Calculations on WMo2C3 in P-6m2 with PET-OMat-S (machine-learned potential) (remark: without LO-TO splitting) yield an ω_max(Γ) of 711 cm-1.
With HSE06@PBE, we obtain for Cd4Te3S in P-43m, no. 215 a computed band-gap energy of 1.41 eV.
Calculations on HfTaNbC3 in I4mm, no. 107 with r²SCAN yield an enthalpy of formation of -0.87 eV atom⁻¹.
With GGA-PBE, we obtain for Co3S4 in Fd-3m, no. 227 a lattice parameter along the a axis of 9.292 angstrom. Measurements on it find a = 9.401 Å (linnaeite, spinel type, 298 K, X-ray diffraction).
Calculations on a neutral Mg(Au) center in Mg6AuAg in P4/mmm, no. 123 (32-atom host supercell) with GGA-PBEsol yield a mean outward displacement of first-shell atoms from the defect site of 0.087 angstrom and a largest displacement magnitude among host-lattice atoms of 0.102 angstrom.
With GGA-PBEsol, we obtain for a neutral N-on-P antisite in GaAlNP in R3m (52-atom cell) a mean outward displacement of first-shell atoms from the defect site of -0.281 angstrom and a largest displacement magnitude among host-lattice atoms of 0.299 angstrom.
Calculations on HfZrSi2O8 in I-4m2, no. 119 with GGA-PBEsol yield a lattice parameter along the a axis of 6.608 angstrom, a cell length c of 5.986 angstrom, a crystallographic density D_x of 5.767 g/cc, a mean NN distance of 1.720 angstrom and a mean separation ⟨d⟩ between silicon and its 4 closest neighbors of 1.640 angstrom.
With optB86b-vdW, we obtain for a (111)-oriented surface of CaF2-type CoSi2 (12.4-Å-thick slab) a N(E) within ~0.2 eV of E_F of 0.533 states/eV per atom.